With r²SCAN with HSE06 band edges, we obtain for O_{i} in BaGeOF4 (Pbcm) a unpaired electrons (charge +2) of 0.00, a unpaired electrons (charge +1) of 1, a unpaired electrons (charge 0) of 0.00 and a unpaired electrons (charge -2) of 0.00.

With r²SCAN with HSE06 band edges, we obtain for C_{N} in Ga3AlN4 (Cm) (Wyckoff site 2a, x = 0.44, y = 0, z = 0.77) a unpaired electrons (charge +1) of 2, a unpaired electrons (charge 0) of 1 and a unpaired electrons (charge -1) of 0.00.

With r²SCAN with HSE06 band edges, we obtain for V_{Sc} in pyrochlore-type scandium disilicate a unpaired electrons (charge -2) of 1 and a unpaired electrons (charge -3) of 0.00.

With r²SCAN with HSE06 band edges, we obtain for V_{Sr} in strontium orthogermanate (Fddd) a unpaired electrons (charge 0) of 0.00, a unpaired electrons (charge -1) of 1 and a unpaired electrons (charge -2) of 0.00.

With r²SCAN+rVV10 with HSE06 band edges, we obtain for C vacancy in C3H4BN2Cl3 (P-1) (site 2i at 0.3 0.74 0.8) a unpaired electrons (charge 0) of 0.00, a unpaired electrons (charge -1) of 1 and a unpaired electrons (charge -2) of 0.00.

With r²SCAN with HSE06 band edges, we obtain for S vacancy in Cu2CdSiSe2S2 (C2) a unpaired electrons (charge +2) of 0.00, a unpaired electrons (charge 0) of 0.00 and a unpaired electrons (charge -1) of 1.

With r²SCAN with HSE06 band edges, we obtain for Cd_{S} in Mg5CdS6 (C2/m) (crystallographic site 4i, (x, y, z) = (0.24, 0, 0.76)) (remark: further charges may be stable) a unpaired electrons (charge +2) of 0.00 and a unpaired electrons (charge +1) of 1.

With r²SCAN with HSE06 band edges, we obtain for W on Nb's site in GaNbO4 (C2/m) (remark: further charges may be stable) a unpaired electrons (charge +1) of 0.00 and a unpaired electrons (charge 0) of 1.